Simulation summary

We ran DD-PBE0 on HSE06 geometries on Zr on Hf's site in HfO2 [Pca21] (charge -1, spin 1/2, about C1 symmetry, nucleus: Hf with 7 O at 2.05 to 2.23 Å, 3.39 Å from the atom with the most spin) (remark: hardly checked against measurements for such a metal; the electron may be partly the host's own; the isotropic part lacks core polarization) and found that its Hf-177 isotropic HFCC is -4.94 MHz and its ¹⁷⁷Hf anisotropic hyperfine parameter b (A∥ = a + 2b) is 0.90 MHz.